Calculated properties

formula, symmetry, theory, remark, calculated E_g [eV]
Rb4Pr3BiS8, "R-3m, No. 166", r²SCAN+rVV10, 4f levels left out, 2.6
K2NaI3, "Immm, No. 71", HSE06, -, 4.8